In3AlS6 (space group Cm), +2.4% shear strain between [100] and [010]
functional: HSE06+D3(BJ)
remark: doubtful: the cells may differ in a second way, such as a distortion that only some of them made, so their differences needn't come from the stated change
computed Eg: 1.56 eV

sulvanite-type Cu3VTe4 (space group P-43m)
functional: DFT-LDA
enthalpy of formation: -0.21 eV/atom

2H-YCuO2 (space group P63/mmc), ε_biax = -0.5% in the (0001) plane
functional: r²SCAN
static relative permittivity: 10.2

CsC2O2 (space group C2/m)
functional: DFT-LDA
computed Eg: 2.65 eV

In4SnSb (space group P4mm)
functional: GGA-PBEsol
computed Eg: 0.00 eV

ZnGeO3 (space group Amm2), uniaxial [010] strain of +2.4%
functional: r²SCAN
wavenumber of the lowest-lying optical phonon at the Brillouin zone centre (negative if imaginary): 81.48 cm⁻¹
average high-frequency dielectric constant: 3.134
isotropically averaged refractive index n(λ → ∞): 1.770

PtAu (space group Pmmn)
functional: r²SCAN
λe-ph: 0.386
mean free path of electrons at 300 K: 12.38 nm

CdMg2Se2Te (space group Cmc21)
functional: PET-OMAD-S+D3(BJ) (machine-learned potential)
remark: without LO-TO splitting
highest Γ-point phonon frequency: 297 cm⁻¹

TiSe2Br2 (space group C2/m)
functional: r2SCAN+rVV10
remark: doubtful: it includes the strain energy of another functional's geometry
enthalpy of formation: -1.15 eV/atom

BaAuCu (space group P-6m2)
functional: GGA-PBEsol
mean ρ0 × λ over crystal directions: 21.49 10⁻¹⁶ Ω m²
in-plane ρλ product: 18.76 10⁻¹⁶ Ω m²
c-axis resistivity scaling figure of merit (ρ0λ): 30.31 10⁻¹⁶ Ω m²
ν_VRH: 0.326
longitudinal sound velocity vl (polycrystalline): 3.023 km/s
shear sound speed (polycrystalline): 1.536 km/s

Cu2ZnSiSe2Te2 (space group C2)
functional: HSE
computed Eg: 1.35 eV

Sc4La3BiO12 (space group P1)
functional: CAM-B3LYP
computed Eg: 7.61 eV